Simulation summary

At the rev-vdW-DF2//r2SCAN+rVV10 level, the reaction GaCl3(g) + H* → GaCl2* + HCl(g) (exchange with a surface group; the two bonds swap partners) at a surface Si atom on hydrogen-covered silicon (001) 2×1 surface (lateral cell area of 2.36 nm²) (remark: not checked against measurements) shows an adsorption energy prior to reaction, negative for binding of -0.60 eV, an energy of the separated products relative to the separated reactants of 0.10 eV, an E_rxn with the gaseous product still adsorbed, relative to the separated reactants of -0.22 eV and an E_des of the gaseous product of 0.31 eV.

According to HSE06-D3(BJ)//r2SCAN+rVV10, the reaction O-HfBr3* + H → O-HfBr2* + HBr (ligand's removal by a hydrogen atom; following O-H* + HfBr4 → O-HfBr3* + HBr; the grafted Hf is bonded to one O and one OH of the surface) on alpha-cristobalite SiO2 (101) surface, single silanol coverage 4.9 /nm² (lateral cell area of 1.63 nm²) (remark: not checked against measurements) has an adsorption energy prior to reaction, negative for binding of -0.05 eV, an energy of the separated products relative to the separated reactants of 0.76 eV, an E_rxn with the gaseous product still adsorbed, relative to the separated reactants of 0.34 eV and an E_des of the gaseous product of 0.42 eV.

At the rev-vdW-DF2//r2SCAN+rVV10 level, the reaction GeH4(g) → GeH3* + H* (dissociative adsorption) at the two atoms of one dimer (bare Si and bare Si) on clean (2×1)-reconstructed Si0.5Ge0.5(001) under −2.0% epitaxial strain, matched to Si (lateral cell area of 2.36 nm²) (remark: not checked against measurements; one random arrangement of the alloy) shows an adsorption energy prior to reaction, negative for binding of -0.47 eV and a reaction energy with the separated reactants as the zero of energy, to the product of -2.03 eV.